Simulation summary

r2SCAN+U run on LaNi2NO5 in P1 finished: density = 5.16 g/cm^3, energy relative to competing phases = 64 meV/atom
DFT-r2SCAN run on ZnSi2O5 in P21 finished: density = 3.15 g/cm^3, energy relative to competing phases = 15 meV/atom, cohesive energy per atom = 5.80 eV/atom
DFT-r2SCAN run on rutile-type iron dioxide finished: density = 4.89 g/cm^3, energy relative to competing phases = 11 meV/atom
DFT-r2SCAN run on AlV3N in Cmcm finished: density = 5.38 g/cm^3, energy relative to competing phases = 60 meV/atom, cohesive energy per atom = 5.21 eV/atom, total density of states (TDOS) at E_F = 0.60 per eV per atom